First-principles data

(N,N'-diisopropylacetamidinato)copper dimer adsorbed on α-cristobalite SiO2(101) with 4.9 single silanols per nm², coverage 0.61 per nm², intact by r²SCAN+rVV10 (remark: this method missed its lab check) -> adsorption energy (negative if bound) -1.64 eV